DFT results

r2SCAN+rVV10 run on C8H6Cu2I2N2 (space group P21/c) finished: calculated minimum vertical gap between the valence and conduction bands = 0.90 eV, calculated band gap including spin-orbit coupling = 0.84 eV
DFT-r2SCAN run on orthorhombic Ti5Ir6Zn (space group Immm, orthorhombic), 193Ir Mössbauer spectrum finished: mean isomer shift δ with respect to metallic iridium = 1.03 mm/s
DFT-HSE06 run on Li3Mn2NpSe6 (space group C2/m) finished: calculated electronic band gap = 0.00 eV
r2SCAN+U run on CaMnO3 (space group I4/mmm) finished: average Bader volume of Ca = 11.0 Å^3, average Bader volume of Mn = 6.4 Å^3, average Bader volume of O = 11.4 Å^3
r2SCAN+rVV10 run on triclinic C34H28N6O2 (space group P-1, triclinic) finished: average Bader volume of C = 9.8 Å^3, average Bader volume of H = 6.2 Å^3, average Bader volume of O = 14.1 Å^3, average Bader volume of N = 15.8 Å^3
r2SCAN+rVV10 run on monoclinic Cs2Li2SnBr6 (space group C2/m, monoclinic) finished: principal component of the electric field gradient at the cesium site = -1.05 ×10²¹ V/m², EFG asymmetry parameter η at the Cs site = 0.26, magnitude of CQ(Cs) = 0.087 MHz, highest nuclear quadrupole resonance frequency of cesium = 0.019 MHz, principal component of the electric field gradient at the lithium site = 0.23 ×10²¹ V/m², EFG asymmetry parameter η at the Li site = 0.04
DFT-HSE06 run on Cs2NaBi (space group P63/mmc) finished: calculated electronic band gap = 0.60 eV
r2SCAN+rVV10 run on triclinic C20H12Cd3N2O12 (space group P-1, triclinic) finished: NN N–H separation = 1.02 angstrom, NN H–C separation = 1.08 angstrom, NN C–O separation = 1.26 angstrom, minimum C–C interatomic distance = 1.39 angstrom, NN Cd–O separation = 2.25 angstrom
DFT-r2SCAN run on ZnGa3ON3 (space group P1) finished: NN Ga–N separation = 1.91 angstrom, NN Ga–O separation = 1.93 angstrom, NN Zn–N separation = 1.96 angstrom
r2SCAN+rVV10 run on monoclinic SrEuBr4 (space group P2/m, monoclinic) finished: formation energy = -2.32 eV atom⁻¹
r2SCAN+rVV10 run on UO2(SeO3) (space group P21/m) finished: elastic constant C44 = 27.3 GPa, elastic constant C55 = 6.6 GPa, elastic constant C66 = 55.1 GPa, elastic constant C15 = -1.0 GPa, elastic constant C25 = 8.1 GPa, elastic constant C35 = 8.3 GPa
r2SCAN+U run on triclinic Sr2ScMoO6 (space group P-1, triclinic) finished: Sc 3d orbital occupancy per atom = 1.3, occupied Sc 3d band center relative to the valence band maximum = -4.05 eV, Mo 4d orbital occupancy per atom = 3.5, occupied Mo 4d band center relative to the valence band maximum = -5.00 eV, O 2p orbital occupancy per atom = 5.1, occupied O 2p band center relative to the valence band maximum = -3.53 eV
DFT-r2SCAN run on monoclinic Au3Sn4 (space group C2/m, monoclinic) finished: NN Au–Sn separation = 2.77 angstrom, minimum Au–Au interatomic distance = 2.82 angstrom
DFT-r2SCAN run on YHfZr2P4 (space group P2/m) finished: NN Zr–P separation = 2.63 angstrom, NN Hf–P separation = 2.66 angstrom, NN Y–P separation = 2.73 angstrom
DFT-r2SCAN run on PdGaF5 (space group Immm) finished: distance to the convex hull = 54 meV per atom, E_coh = 3.83 eV atom⁻¹, volumetric mass density = 4.78 g/cm³
DFT-r2SCAN run on tetragonal Co4Al (space group I4/m, tetragonal) (remark: metallic, and in good metals electrons carry most of the heat) finished: Pugh's ductility index (B/G) = 2.59, longitudinal speed of sound = 6.01 km/s, transverse acoustic velocity = 3.04 km/s, average elastic wave velocity vm = 3.40 km/s, Debye temperature (ΘD) = 451 K, minimum lattice thermal conductivity κ_min = 1.3 W/m·K